DFT results

Formula	Symmetry	Case	Theory	Result	experimental value
Sr2MnSi2O7 melilite	-	-	r2SCAN	ρ 3.88 g/cm³; energy above the convex hull of competing phases -9 meV/atom; cohesive energy of the solid 6.06 eV per atom	-
K2MnO3	Cmcm	-	the RPA on the spins' coupling (on r²SCAN+U's orbitals)	RPA ferromagnetic stabilization energy -27 meV per magnetic atom	-
SrAs2O6	P-31m	(10-11) surface	r2SCAN	ionization energy 7.2 eV	-
Ge3Se4	P212121	-	r²SCAN+rVV10	ΔHf -0.2 eV per atom	-
Na5Hf2F13	C2/m	-	derived from r²SCAN and from the RPA on formation and cohesion (on r²SCAN's orbitals)	RPA correction to the DFT formation energy 0.066 eV per atom	-
Sc2O2S (scandium oxysulfide)	P63/mmc	-	derived from r²SCAN and from AFQMC on cohesion (with the RPA's size correction)	atomization energy per unit volume calculated with AFQMC 0.489 eV/Å³	-
(C4H6O4)(CH4ON2)	P-1	-	HSE06	calculated VBM–CBM gap 4.8 eV	-
NbVGaC	P-3m1	-	r2SCAN	ρ 7.10 g/cm³; energy above the convex hull of competing phases 35 meV/atom; cohesive energy of the solid 5.95 eV per atom; DOS at the Fermi level 0.57 per eV per atom	-
Ca4AsCl5	C2/m	-	r2SCAN	K0 24 GPa	-
CaSb2F8	C2	-	r²SCAN+rVV10	total magnetic moment per atom 0.0 μ_B/atom	-
orthorhombic barium disilicide	-	-	r²SCAN+rVV10	ρ 3.70 g/cm³; energy above the convex hull of competing phases -20 meV/atom; cohesive energy of the solid 4.42 eV per atom	density = 3.54 g/cm³ (orthorhombic BaSi2 type)
PbSnO4	Cmmm	-	r2SCAN	ρ 8.26 g/cm³; energy above the convex hull of competing phases 17 meV/atom; cohesive energy of the solid 4.31 eV per atom	-
C15b CaMgNi4	-	-	r2SCAN	ρ 5.93 g/cm³; energy above the convex hull of competing phases 7 meV/atom; cohesive energy of the solid 3.87 eV per atom; DOS at the Fermi level 0.71 per eV per atom	-
Sc4SnS2	Cmcm	-	r²SCAN, harmonic	r2SCAN wavenumber of the lowest Γ-point optical phonon (negative when imaginary) 64 cm-1; highest Γ-point phonon frequency without LO-TO splitting (r2SCAN) 378 cm-1; r2SCAN frequency of the softest cell-doubling mode (imaginary shown as negative) 41 cm-1; largest imaginary phonon frequency (r2SCAN, given as negative, 0 if none) 0 cm-1; maximum phonon frequency (r2SCAN) 378 cm-1; mean vibrational frequency from the r²SCAN functional 208 cm-1	-
Sr3ZnNb2O9 (strontium zinc niobate)	P-3m1	(10-11) surface plane	r2SCAN	surface energy 1.1 J m-2	-
Sc3RhAl3Si2	P-62m	(10-10) surface	r2SCAN	surface energy 1.6 J m-2	-